First-principles data

Al1 Ba1 Pd1 Si2 (space group I4mm, no. 107)
functional: mBEEF
electronic DOS in a window of about ±0.2 eV centered on the Fermi energy: 0.321 states/eV per atom

ordered ZnS0.4Te0.6 (space group R3m, no. 160)
functional: r²SCAN+D3(BJ)
V/N: 24.4 Å^3/atom

Cl6 Na2 Pb1 Sn1 (space group R3, no. 146)
functional: PBEsol
calculated bandgap energy: 3.03 eV

Al6 As1 P3 Sb2 (space group P3m1, no. 156)
functional: PET-MAD-S 1.6 (machine-learned potential)
V/N: 23.7 Å^3/atom

ordered Mg0.4Cd0.4Hg0.2Se0.2Te0.8 (space group Cm, no. 8), -3% biaxial strain in the (010) plane, other dimensions held
functional: HSE06
lowest zone-center optical phonon frequency (negative if imaginary): 21.79 1/cm

Ni2 O4 Pd1 (space group Cmmm, no. 65)
functional: optB86b-vdW+SOC
remark: not the ground state
electronic DOS in a window of about ±0.4 eV centered on the Fermi energy: 0.410 states/eV per atom
largest atomic spin magnetic moment: 1.426 μB
largest single-atom μ_orb (magnitude): 0.149 μB

MgPd2Ga (space group Cmcm)
functional: SG4
V/N: 14.8 Å^3/atom

ordered Mg0.75Cd0.25Te0.25S0.75 (space group R3m, no. 160), -0.5% uniaxial strain along [11-20]
functional: PBEsol
E_strain: 0.090 meV/atom
σ (uniaxial, tension positive): -0.227 GPa

As1 C1 P1 V2 (space group P2/m, no. 10)
functional: BEEF-vdW
electronic DOS in a window of about ±0.4 eV centered on the Fermi energy: 0.488 states/eV per atom

Be1 S5 Zn4 (space group I-4m2, no. 119)
functional: HSE06
me*: 0.23 m0

SnPb3O8 (space group Pm)
functional: r2SCAN
V/N: 12.9 Å^3/atom

Mg1 N1 Rh1 (space group P4/mmm, no. 123)
functional: MS-PBEl
electronic DOS in a window of about ±0.4 eV centered on the Fermi energy: 0.544 states/eV per atom

B6 Mo2 W1 (space group R-3m, no. 166)
functional: HSE06
calculated bandgap energy: 0.00 eV

As2 B7 P3 Sb2 (space group R3m, no. 160)
functional: PET-OMat-S (machine-learned potential)
E_f: 0.04 eV per atom

BaSrNb2O6 (space group Fm-3m)
functional: HSE06
lowest zone-center optical phonon frequency (negative if imaginary): 91.15 1/cm

Ge1 In1 Pt6 (space group P4/mmm, no. 123)
functional: PBEsol
V/N: 15.4 Å^3/atom

ordered Sn0.5Ge0.25Si0.25 (space group P-4m2, no. 115), at 2 GPa
functional: r2SCAN
volumetric change: -3.069 %

Nb1 S8 Ta2 Ti1 (space group Pmm2, no. 25)
functional: r²SCAN+D3(BJ)
remark: without LO-TO splitting
highest optical phonon frequency at Γ: 402 1/cm

Mg4PtAu3Sb4 (space group P-43m)
functional: PBEsol
remark: doubtful
electronic DOS in a window of about ±0.4 eV centered on the Fermi energy: 0.176 states/eV per atom

Li4AuCl3 (space group Pm-3m)
functional: HSE06
calculated minimum direct band gap: 4.251 eV

S2 Te2 V1 W1 (space group P-6m2, no. 187)
functional: PBEsol
magnetization M: 0.10 μB per atom

ordered CdSe0.5Te0.5 (space group I-42d, no. 122)
functional: Stillinger-Weber (force field)
lowest zone-center optical phonon frequency (negative if imaginary): 82.38 1/cm

ordered Hf0.25Zr0.75Br2 (space group R3m, no. 160), on the lattice of HfZr3Cl8
functional: HSE06+D3
calculated bandgap energy: 0.93 eV

T′-La2CuO4 (space group I4/mmm), +2% biaxial strain in the (001) plane, other dimensions held
functional: vdW-DF3-opt1
electronic DOS in a window of about ±0.2 eV centered on the Fermi energy: 0.163 states/eV per atom
E_strain: 11.98 meV/atom
mean in-plane stress (negative in compression): 6.916 GPa